Calculated properties

We ran DFT (r2SCAN) on an N dangling bond (backed by two Si) with S in place of the N near the interface of SiO2 on Si3N4 (6.0 Å into the amorphous Si3N4 from interface 2) (remark: one site in one model; one charge is only metastable; the glass itself may hold the carrier; the same calculation in HSE06 missed its lab check) and found that its thermodynamic charge-state transition energy (+2/+1) measured from the valence band top of amorphous Si₃N₄ is -0.71 eV and its thermodynamic charge-state transition energy (+1/0) measured from the valence band top of amorphous Si₃N₄ is -0.29 eV.